DFT results

## YV2Fe5Co5 (space group Imm2)
DFT-r2SCAN results
E_form: 0.0 eV per atom

## SrTi4(AsO4)6 (space group R-3)
DFT-r2SCAN results
elastic modulus c11: 99.6 GPa
elastic modulus c12: 14.3 GPa
elastic modulus c13: 47.6 GPa
elastic modulus c33: 151 GPa
elastic modulus c44: 52.1 GPa
elastic modulus c14: -6.4 GPa

## Pb3RuO7 (space group Cmmm)
DFT-r2SCAN results
plasma frequency ωp: 1.35 eV
r.m.s. Fermi speed: 2.34 ×10⁵ m/s
bulk resistivity × electron mean free path: 67.6 ×10⁻¹⁶ Ω m²
lowest free-carrier plasma energy: 0.81 eV
largest intraband plasma frequency: 1.78 eV
ρλ product along the best axis: 39.7 ×10⁻¹⁶ Ω m²

## C12H10Cl2Cu2N2 (space group P21/c)
r2SCAN+rVV10 results
shortest H–C distance: 1.08 Å
smallest carbon–carbon separation d_min: 1.35 Å
shortest N–C distance: 1.35 Å
shortest N–Cu distance: 1.95 Å
shortest Cu–Cl distance: 2.30 Å

## Ba3YAs3 (space group P21/c)
r2SCAN+rVV10 results
electron effective mass along the b axis: 0.97 m_e
conduction-band effective mass normal to the (001) plane: 1.7 m_e
electron m* (∥ a): 2.3 m_e

## GaO5PuSr (space group C2/c)
DFT-r2SCAN results
valence band effective density of states Nv at 300 K: 2.1e+20 cm⁻³
splitting between the top valence band and the next same-spin band: 0.21 eV
E_VBM − E_VBM(opposite spin): 1.12 eV

## Cl2H4MgS2 (space group C2/m)
r2SCAN+rVV10 results
average volume per atom: 16 Å3/atom

## S3Sc2Y (space group Immm)
DFT-r2SCAN results
CIELAB lightness: 84
CIELAB red-green coordinate a*: -1
CIELAB b*: 38
colour coordinate C* (CIELAB): 38

## Ca3GaN3 (space group R3m)
DFT-r2SCAN results
E_form: -0.9 eV per atom

## Hf2MgRh4Sn (space group R-3m)
DFT-r2SCAN results
mean Bader atomic volume of magnesium: 5.2 Å^3
mean Bader atomic volume of hafnium: 12.9 Å^3
mean Bader atomic volume of rhodium: 20.8 Å^3
mean Bader atomic volume of tin: 16.9 Å^3

## CdHg2S3 (space group Cc)
r2SCAN with spin–orbit coupling results
Eg (r2SCAN+SOC): 0.33 eV

## CuLa2ScTe5 (space group Cmc21)
r2SCAN+rVV10 results
calculated E_gap: 0.3 eV

## Ag2MgSn (space group P4/mmm)
DFT-r2SCAN results
bare intraband plasma frequency ħω_p: 6.85 eV
lowest of the three principal unscreened plasma energies: 4.60 eV
position of the lowest plasmon resonance: 10.41 eV
quasi-static Q_LSPR (−ε1/ε2) at 633 nm: 0.05
percentage of solar radiation absorbed by an opaque slab: 28 %
visible light transmittance of a 10 nm film: 13 %

## GaMgRhTi (space group F-43m)
DFT-r2SCAN results
valence-band separation Ev1 − Ev2: 0.00 eV

## LaN6Ta4 (space group Cmcm)
DFT-HSE06 results
calculated Eg^SOC: 0.00 eV

## Ba2PdPt2 (space group C2/c)
DFT-r2SCAN results
DOS at the Fermi level: 0.27 per eV per atom

## CaSr5 (space group Pmmn)
DFT-r2SCAN results
μ_0M_s: 0.037 T
electron spin polarisation at εF: -16 %

## TlBa3Br7 (space group Cmcm)
r2SCAN+rVV10 results
principal EFG component Vzz at the Tl site: 13.7 ×10²¹ V/m²
Tl quadrupolar asymmetry parameter ηQ: 0.44

## YIn3Te4 (space group R-3m)
r2SCAN+rVV10 results
average partial charge on yttrium by Bader partitioning: 1.82 e
average partial charge on indium by Bader partitioning: 0.65 e
average partial charge on tellurium by Bader partitioning: -0.94 e

## Al2Ge4Sc3 (space group C2/m)
DFT-r2SCAN results
imaginary part of the interband dielectric function at 3 eV: 18
imaginary part of the interband dielectric function at 5 eV: 11

## DyPdIn (space group P-62m)
DFT-r2SCAN results
mean Bader atomic volume of dysprosium: 17.2 Å^3
mean Bader atomic volume of palladium: 24.3 Å^3
mean Bader atomic volume of indium: 23.1 Å^3

## As2HfRh7 (space group I4/mmm)
DFT-r2SCAN results
density of states at the Fermi level with spin-orbit coupling: 0.66 per eV per atom

## Ni3Pt2Sc4 (space group C2/m)
DFT-r2SCAN results
reflectance at 450 nm: 48 %
reflectance at 550 nm: 46 %
reflectance at 633 nm: 48 %
reflectance at 650 nm: 49 %

## H6Ni2Pa (space group P6/mmm)
DFT-r2SCAN results
bare intraband plasma frequency ħω_p: 2.94 eV
lowest of the three principal unscreened plasma energies: 2.57 eV
position of the lowest plasmon resonance: 14.87 eV
percentage of solar radiation absorbed by an opaque slab: 58 %
visible light transmittance of a 10 nm film: 34 %
spectral extent of optical hyperbolicity: 0.00 eV